First-principles data

Ni3B (space group Pnma), structure optimized with r2SCAN, axes chosen so that b > a > c by r2SCAN + Boltzmann transport with a constant mean free path (remark: this method missed its lab check; a component's sign depends on the scattering that is assumed; the bands' parts of the mean Hall coefficient nearly cancel, so unequal scattering could change even its sign) → ordinary Hall coefficient R_0 at 295 K in a weak field parallel to a (negative for electron-like carriers) 0.179 ×10⁻¹⁰ m³/C, ordinary Hall coefficient R_0 at 295 K in a weak field parallel to b (negative for electron-like carriers) 0.075 ×10⁻¹⁰ m³/C, ordinary weak-field Hall coefficient at 295 K with the field along the c axis (negative for electron-like carriers) -2.17 ×10⁻¹⁰ m³/C, directional mean of the ordinary Hall coefficient for ω_cτ ≪ 1 at 295 K (R_H < 0 for electrons) -0.637 ×10⁻¹⁰ m³/C
BaPd5 (space group P6/mmm), r2SCAN structure by HSE06 + Boltzmann transport with a constant relaxation time (remark: the same calculation in r2SCAN missed its lab check on Hall coefficients for a constant mean free path; a component's sign depends on the scattering that is assumed) → ordinary Hall coefficient R_0 at 295 K in a weak field parallel to a (negative for electron-like carriers) -1.99 ×10⁻¹⁰ m³/C, ordinary weak-field Hall coefficient at 295 K with the field along the c axis (negative for electron-like carriers) 1.63 ×10⁻¹⁰ m³/C, directional mean of the ordinary Hall coefficient for ω_cτ ≪ 1 at 295 K (R_H < 0 for electrons) -0.785 ×10⁻¹⁰ m³/C